r2SCAN with HSE06 band edges + a polaron self-interaction correction predicts that La on Al's site in wurtzite AlN (space group P63mc) (in the growth that favours it most, with chemical potentials relative to the elements of -2.05 eV for La and -2.23 eV for Al) (remark: not converged with the cell's size; not checked against measurements) has a formation energy with Fermi level at valence band top (charge +1) of 2.25 eV.